Computed values

Crystal & Space group & Method & Remark & Formation energy referenced to the R$\bar{3}$m phases of SiP and GeP [meV per atom] \\
\hline
SiGe$_{2}$P$_{3}$ & No. 2 & r2SCAN+rVV10 & doubtful: it includes the strain energy of another functional's geometry & 1.198 \\